First-principles data

Tl2O (R-3m) by HSE06 hybrid DFT -> calculated least direct gap 0.78 eV